DFT results

Task: estimate the TASK result for near-interface O vacancy in HfO$_{2}$/GaAs(110) (a-HfO$_{2}$ region, 5.4 Å from interface 1 (top face of GaAs(110) facing HfO$_{2}$), 3-fold coordinated to Hf) (remark: one site in one model; a metastable level in HSE06; the glass itself may hold the carrier; the same calculation in HSE06 missed its lab check).
Answer: Fermi level position above the GaAs VBM where the stable charge state changes between +1 and 0 1.21 eV